DFT results

Compound & Space group & System & Functional & Remark & Result \\
\hline
HgZn2S3 & #36 & - & HSE06 & - & calculated smallest direct gap 1.834 eV \\
In2GaBP4 & #6 & neutral Ga-on-In antisite defect (Ga_In) (site 1 of 2), 32-atom simulation cell, with respect to the elemental phases & r²SCAN & - & formation energy -0.5 eV \\
In3Ga4AlAs8 & #6 & - & evGW@r²SCAN & - & calculated band gap 0.8 eV \\
Ba3ScTi2O9 & #164 & neutral Sc-on-Ti antisite defect (Sc_Ti), supercell of 30 atoms & HSE06 & doubtful & net spin moment of the cell 3 μB \\